Calculated properties

When mobile holes (h⁺) in Cs₂KBiF₆ (Fm3̄m, cubic) is calculated with HSE06+SOC, the S (900 K, doping 1e+18 cm⁻³) is 788 μV K⁻¹, the S (900 K, doping 1e+19 cm⁻³) is 590 μV K⁻¹, the S (900 K, doping 1e+20 cm⁻³) is 390 μV K⁻¹ and the S (900 K, doping 1e+21 cm⁻³) is 186 μV K⁻¹.
When mobile holes (h⁺) in CaZn₂As₂ (P3̄m1, trigonal) is calculated with HSE06+SOC, the S (900 K, doping 1e+18 cm⁻³) is 561 μV K⁻¹, the S (900 K, doping 1e+19 cm⁻³) is 370 μV K⁻¹, the S (900 K, doping 1e+20 cm⁻³) is 193 μV K⁻¹ and the S (900 K, doping 1e+21 cm⁻³) is 80 μV K⁻¹.